DFT results

DFT-PBE gives U2TaC3 in No. 164 a net moment of 0.00 μB per atom.
DFT-r2SCAN gives NdMnSb2 in No. 129 (remark: 4f moments left out; the magnetic order is undecided) a net moment of 0.00 μB per atom.
DFT-PBE predicts that Ca(HF2)2 in No. 122 has a net moment of 0.00 μB per atom.
DFT-r2SCAN predicts that LaI3 in No. 63 has a net moment of 0.00 μB per atom.